{"compound": "cubic yttrium oxide", "system": "interstitial O (Oᵢ), defect charge +1, C1 point symmetry", "method": "PBEsol at r2SCAN's lattice", "O–O bond length at the defect [Å]": 1.371}
{"compound": "clean GaN(101̄0) surface", "system": "W atom (in F5W; bonded to 5 F, and to N of the surface) of the adsorbed product of the step WF6 → WF5* + F*, θ = 1.01 nm⁻²", "method": "r2SCAN ΔSCF on r2SCAN+rVV10 geometries", "remark": "not checked against measurements; the product may have lower forms; less sure for a transition metal in a compound", "ΔBE_initial(W 4f7/2) vs. W bonded to 6 F in WF₆(g) [eV]": -1.55}
{"compound": "quartz (silica)", "space_group": "P3₂21", "system": "complex formed by F on the O site and Sn on the Si site (FO–SnSi), net spin moment: 1 μB for charge 0, 0 μB for charge -1, metastable defect configuration for charge 0", "method": "DD-r2SCAN", "remark": "it has rearranged away from the named sites; such values missed their lab check", "relaxation energy in charge state 0, from the equilibrium geometry of charge state -1 [eV]": 1.43, "relaxation energy in charge state -1, from the equilibrium geometry of charge state 0 [eV]": 1.67}
{"compound": "reaction Ir(Cp)* → Ir(cyclo[CCHCHCHCH])* + H* on Ir(100)", "method": "rev-vdW-DF2", "remark": "this method puts whole depositions too far uphill; an adsorbate's ring lies on the surface, and has nearly left its metal", "energy of reaction with all species adsorbed separately [eV]": 0.17}
{"compound": "restructured bare β-Si₃N₄(0001) surface", "system": "one impact of a neutral 25 eV Ar atom, impinging along the normal, 0.1 Å off the middle of the widest gap between top atoms, lateral distances 0.24 Å to N sitting 1.7 Å below the top and 1.54 Å to Si sitting 1.9 Å below the top, 0 K slab", "method": "r2SCAN molecular dynamics", "remark": "one trajectory, not a mean", "maximum depth d_max of Ar below the topmost host atom (negative above it) [Å]": 1.00, "shortest distance reached between the projectile and any nitrogen atom [Å]": 1.74, "shortest distance reached between the projectile and any silicon atom [Å]": 1.90, "maximum Si recoil energy in the slab [eV]": 2.04, "maximum N recoil energy in the slab [eV]": 9.48}
{"compound": "Ca,Nb-codoped polar orthorhombic ZrO₂ (Pca2₁) with 3.12% Ca and 6.25% Nb on the cation sites", "system": "cell relaxed to zero stress, single Zr₂₉Nb₂CaO₆₄ SQS, lowest-energy polarization inversion path found with no imposed uniformity, 32 f.u.", "method": "r²SCAN", "remark": "not checked against measurements", "ferroelectric switching barrier [meV per formula unit]": 29.3}
{"compound": "bare θ-TaN(0001), ending in Ta", "system": "C atom (in C2H6N; bonded to 3 H and N, and to Ta of the surface; one of 2 alike) of reacted SiMe2(NMe2)2 (split into C4H12NSi (on Ta) and C2H6N (on Ta)), θ = 1.12 nm⁻²", "method": "RPBE ΔSCF on r2SCAN+rVV10 geometries", "remark": "its lab check passed, but had no case like this; the surface is metastable, as it has a lower form; other products may be lower", "C 1s core-level binding energy relative to E_F (calibrated against one experimental peak) [eV]": 285.74}
{"compound": "the aqueous cleavage of the Si-Sb bond of Si(OH)3-SbH2 (a cluster model of antimony-doped silicon) by HF", "system": "3 further explicit waters, etchant at 1 mol/L, associative path", "method": "ωB97M-V/SMD//B3LYP-D4", "remark": "this method missed its lab check", "contribution of the gas-phase electronic energy to Δ‡G at T = 25 °C [kJ/mol]": 26.8, "continuum solvation term of the activation Gibbs energy ΔG‡ at 25 °C [kJ/mol]": -33.3, "zero-point energy contribution to the Gibbs free energy of activation at 25 °C [kJ/mol]": 6.4, "thermal enthalpy term ΔH‡_therm of the Gibbs energy of activation at 25 °C [kJ/mol]": -2.6, "entropy term (-TΔS) of the free energy barrier at 25 °C [kJ/mol]": 56.9}
{"compound": "alpha-Al2O3", "space_group": "R-3c", "system": "Hf on Al's site next to N on O's site, charge -1, spin 1/2, about C1 symmetry, nucleus: Al with 6 O at 1.81 to 1.99 Å, 3.58 Å from the atom with the most spin", "method": "HSE06", "quadrupole coupling constant C_Q(²⁷Al) [MHz]": -4.33, "η_EFG": 0.51, "local spin population from Voronoi analysis [electrons]": 0.004, "site-projected net spin of s character (PAW sphere) [electrons]": 0.002, "p-projected spin magnetization within the atom's PAW sphere [electrons]": 0.001, "d-projected spin magnetization within the atom's PAW sphere [electrons]": 0.001}
{"compound": "thermal ALD of Mo on Mo(110) from Mo(PhMe)2, then HCOOH", "system": "doses: 10 Pa for 2 s then 100 Pa for 10 s, with 5 s purges", "method": "a mean-field microkinetic model on r2SCAN+rVV10//rev-vdW-DF2 (worse than guessing on published processes)", "remark": "this model missed its lab check; the model has no sink for the precursor's carbon, so any that stays limits growth; no sign that the precursor is stable; saturation is unsure, as dense layers rebuild the surface", "upper temperature limit of the ALD window (scanned from 50 to 400 °C) [°C]": 400}
{"compound": "Al", "space_group": "Fm-3m", "system": "Os on Al's site", "method": "RPBE on r2SCAN geometries", "remark": "not checked against measurements", "E_sol(Os) vs. bulk Os [eV]": -1.04}
{"compound": "MoO2Cl2 adsorbed on fluorinated MgO(111), with 13.1 bridging F per nm²", "system": "coverage 1.09 per nm², intact", "method": "r2SCAN+rVV10", "Bader net charge on the adsorbed molecule or its fragments [e]": 0.02, "vacuum energy level shift on adsorption [eV]": 0.21}
{"compound": "Cl on O's site in amorphous Ga2O3", "system": "at an O site originally bonded to Ga at 1.86 Å, Ga at 1.94 Å, Ga at 2.05 Å, Ga at 2.08 Å", "method": "HSE06 (relaxed in HSE06)", "remark": "a learned potential made the glass; not checked against measurements; one site in one model; includes a lasting rearrangement of the glass; a lower form of another sort isn't counted", "Fermi level, counted upwards from the conduction band minimum, at which the ion takes two electrons and parts into a neutral O vacancy and a distant ion (charge +1) [eV]": -0.47}
{"compound": "C", "space_group": "Fd-3m", "system": "O on C's site next to S on C's site, charge +1, spin 1/2, about Cs symmetry, nucleus: C with 4 C at 1.53 to 1.55 Å, 2.33 Å from the atom with the most spin, mean of 2 alike", "method": "r2SCAN on HSE06 geometries", "local spin population from Voronoi analysis [electrons]": 0.041}
{"compound": "OH⁻ attack on a SiF₃-OSi(OH)₃ cluster representing SiO₂ with Si–O bond rupture in aqueous medium", "system": "no added explicit waters, c(etchant) = 1 mol dm⁻³, via an associative pathway", "method": "PBE0-D3(BJ)/SMD//B3LYP-D4", "remark": "this method missed its lab check; the change with temperature is unreliable; with so few waters the barrier may be far off", "log₁₀(k_TST/s⁻¹) per bond (80 °C, [etchant] = 1 M)": 0.4}
{"compound": "rocksalt-structured GaN with 16.7% of its cation sites taken by Mg and 8.33% by Ta", "system": "fully relaxed, single Ga₃₆Mg₈Ta₄N₄₈ SQS", "method": "HSE06 on r2SCAN+rVV10 geometries", "remark": "not checked against measurements", "VBM relative to wurtzite, aligned at the anions [eV]": -0.02, "LUMO level relative to the wurtzite phase's LUMO, aligned at the anions [eV]": -0.14}
{"compound": "the reaction CCHCH2O* → CCHCHO* + H* on Pt(111)", "method": "optB88-vdW//rev-vdW-DF2", "remark": "the same calculation in rev-vdW-DF2 missed its lab check", "activation energy (E_a) relative to the adsorbed reactant state [eV]": 0.50}
{"compound": "Mo3Si", "space_group": "Pm-3n", "system": "C trapped at a vacancy of Mo, C next to 1 Si and 5 Mo, including the vacancy's formation, C taken from diamond, removed Mo referred to the pure element", "method": "r²SCAN", "remark": "not checked against measurements", "solution energy without ZPE correction [eV]": 3.59}
{"compound": "gas-phase abstraction pathway from ReCl₅ + CH₃ to ReCl₄ + CH₃Cl", "method": "r2SCAN-D4//ωB97X-D3(BJ)", "remark": "the same calculation in ωB97M-V missed its lab check on transition metals' reaction enthalpies; strong spin-orbit coupling is left out", "Δ_rH(298 K) [kJ/mol]": -55.9}
{"compound": "gas-phase ligand exchange Hf(N(CH3)2)3Cp + Al(CH3)3 → Hf(N(CH3)2)2(CH3)Cp + Al(N(CH3)2)(CH3)2", "method": "transition-state theory with Eckart tunneling on r2SCAN-D4//ωB97X-D3(BJ)", "remark": "not checked against measurements; part of the path wasn't followed, so the barrier may be higher; overstated, as the saddle lies below the reactants", "log10 of the high-pressure-limit rate constant (cm³ molecule⁻¹ s⁻¹) at 100 °C": -15.3, "log10 of the high-pressure-limit rate constant (cm³ molecule⁻¹ s⁻¹) at 200 °C": -15.5, "log10 of the high-pressure-limit rate constant (cm³ molecule⁻¹ s⁻¹) at 300 °C": -15.5, "log10 of the high-pressure-limit rate constant (cm³ molecule⁻¹ s⁻¹) at 400 °C": -15.5}
{"compound": "gas-phase abstraction Ir(ethylcyclopentadienyl)(CO)2 + OH → Ir(cyclo[C(CH₂CH₂)CHCHCHCH])(CO)₂ + H₂O", "method": "r2SCAN-D4//ωB97X-D3(BJ)", "remark": "the same calculation in ωB97M-V missed its lab check on transition metals' reaction enthalpies", "Δ_rH(298 K) [kJ/mol]": -75.5}
{"compound": "porous organosilicate glass (SiCOH) with two methyl groups to three Si (modelled as Si27C18O45H54)", "system": "one NO molecule, at one cell's bottleneck, centred 2.87 Å from the nearest atom of the undisturbed glass, closest contact O to H 2.82 Å", "method": "r2SCAN+rVV10", "remark": "the glass is a bond-switching model; the search can miss sites where the gas takes an electron or reacts; a lower path may be missing; the top is approximate, as no saddle converged", "jump length across the barrier [Å]": 2.7, "largest net atomic displacement in the glass network on barrier crossing [Å]": 0.3, "activation energy for that single hop out of the shallower well (coarser computational settings) [eV]": 0.02, "diffusion barrier of that individual hop from its more stable site, with coarser settings [eV]": 0.04}
{"compound": "Mg atom inserted into amorphous ZrO₂", "system": "Fermi energy at midgap", "method": "PBEsol on r2SCAN geometries", "remark": "not checked against measurements; a learned potential made the glass", "q of the most stable charge state [e]": 2}
{"compound": "pristine Ag(111)", "system": "ordered monolayer of the alkyne C8H6 (R-C≡CH → RCC* + ½ H2, R = phenyl), areal density 3.47 nm⁻², 1-molecule supercell", "method": "rev-vdW-DF2", "average number of bonds between adsorbate and surface, N_b [per molecule]": 3, "average adsorbate–substrate bond length d(C–Ag) [Å]": 2.28}
{"compound": "a-In–Ga–Zn–O with cation ratio In:Ga:Zn = 1:4:1", "system": "O atom (neighbours Ga at 1.88 Å (which has 3 O), Zn at 1.92 Å (4 O), In at 2.09 Å (5 O); 2.92 Å from the defect) at an O vacancy (charge 0; the missing O was bonded to 3 Ga and 1 Zn; nearest metals Ga at 1.4 Å, Ga at 1.8 Å, Ga at 2.4 Å, Zn at 2.5 Å and Ga at 3.7 Å), broadened by 1 eV, energy scale aligned to the experimental peak of ZnO", "method": "r2SCAN with a full core hole", "remark": "such values missed their lab check; a learned potential made the glass", "photon energy at which the O K-edge absorption cross section first reaches 0.25 Mb [eV]": 531.82, "centre of gravity of the oxygen K-edge X-ray absorption spectrum over 528–548 eV [eV]": 538.75, "O K-edge XAS peak position (1st of 4 peaks) [eV]": 533.7, "position of the 2nd of 4 oxygen K-edge absorption peaks [eV]": 536.6, "photon energy at the 3rd of 4 O K-edge absorption maxima [eV]": 542.0, "X-ray absorption peak energy E_p (O K edge, 4th of 4 peaks) [eV]": 547.0}
{"compound": "IGZO", "space_group": "P2/m", "system": "complex formed by Al on the Zn site and interstitial O (Al_Zn–Oᵢ), cation-ordered structure, total magnetic moment 0 μB for q = +1 and 1 μB for q = 0, metastable configuration at q = +1", "method": "DD-r2SCAN", "remark": "one charge is never the lowest (negative U)", "ΔQ in the one-dimensional configuration coordinate diagram (+1/0) [amu^½ Å]": 3.95, "maximum atomic displacement between charge states +1 and 0 [Å]": 0.52}
{"compound": "short-circuited TiN(111)/Al₀.₆₇Sc₀.₃₃N(0001)/TiN(111) capacitor with a wurtzite film and Ti-terminated electrodes", "system": "8 cation planes thick, ordered alloy with zigzag chains of the rarer cation, rock-salt TiN strained to fit the film, single domain, with Mg in place of all the outermost cations at its top interface, polarized away from the top interface, planes counted from the interface that the polarization points away from", "method": "r2SCAN+rVV10", "remark": "not checked against measurements; the electrode is strained by up to 5.6%", "out-of-plane polar cation–anion displacement δ_z in cation plane 1 [Å]": 1.02, "out-of-plane polar cation–anion displacement δ_z in cation plane 2 [Å]": 0.53, "out-of-plane polar cation–anion displacement δ_z in cation plane 3 [Å]": 0.51, "out-of-plane polar cation–anion displacement δ_z in cation plane 4 [Å]": 0.51, "out-of-plane polar cation–anion displacement δ_z in cation plane 5 [Å]": 0.51, "out-of-plane polar cation–anion displacement δ_z in cation plane 6 [Å]": 0.51}
{"compound": "I-covered InP(110) at a coverage of 5.4 I atoms/nm², starting from the clean surface", "system": "cell area 1.47 nm²", "method": "r2SCAN+rVV10", "remark": "a rebuilt layer, which a real surface needn't reach; from a provisional projection", "ICOHP before modification, averaged over the intact back bonds between P and lifted surface In bound to 2 added I [eV]": -5.06, "average ICOHP of the intact In–P back bonds after modification for a lifted surface In atom bonded to 2 added I [eV]": -3.52}
{"compound": "gadolinium-doped HfO₂, antipolar orthorhombic phase (Pbca), 6.25% of cation sites doped, 1.56% of oxygen sites vacant as compensation", "system": "coherent with the (111) plane of the polar phase at +2% biaxial strain, in its own most stable orientation, one SQS supercell (Hf₃₀Gd₂O₆₃)", "method": "r2SCAN+rVV10", "mean net Bader charge of Gd [e]": 2.22, "mean net Bader charge of Hf [e]": 2.73, "mean net Bader charge of O [e]": -1.37}
{"compound": "HF₂⁻ attack on a Si(OSiH₃)(OH)₂-OSiH₃ cluster representing SiO₂ with Si–O bond rupture in aqueous medium", "system": "no added explicit waters, c(etchant) = 1 mol dm⁻³, via an associative pathway", "method": "ωB97M-V/SMD//B3LYP-D4", "remark": "this method missed its lab check; with so few waters the separated reactants lie too high, so the etchant seems too reactive", "G_rel of the reactant complex (RC) at 25 °C, with the infinitely separated reactants set to zero [kJ/mol]": -5.1, "Gibbs free energy change at 25 °C from the separated reactants to transition state 1 (Si-F bond-forming step) [kJ/mol]": 26.1, "G_rel of the intermediate (adduct, 25 °C, separated reactants as reference) [kJ/mol]": 13.4, "ΔG(TS2, Si–O cleavage + H transfer) vs. separated reactants at 25 °C [kJ/mol]": 31.5, "relative Gibbs energy of the post-reaction complex (25 °C, separated reactants as zero) [kJ/mol]": 3.1}
{"compound": "monoclinic hafnium oxide", "system": "complex formed by Ba on the Hf site and Ta on the Hf site (BaHf–TaHf), μ_tot(q = -1) = 0 μB, μ_tot(q = -2) = 1 μB", "method": "DD-r2SCAN", "remark": "the host also self-traps holes; such values missed their lab check", "vertical photoluminescence energy for hole capture at charge -2 [eV]": 4.39, "vertical hole photoionization energy of the defect in charge state -1 [eV]": 6.38}
{"compound": "clean InSb(110)", "system": "reaction H2O(g) → OH* + H* (dissociative adsorption; OH goes to the In atom and H to the Sb atom) at two bonded surface atoms (bare In and bare Sb), 1.80 nm² cell", "method": "HSE06-D3(BJ)//r2SCAN+rVV10", "remark": "not checked against measurements", "reactant adsorption energy (negative if bound) [eV]": -0.70, "E(product) − E(separated reactants) [eV]": 0.51}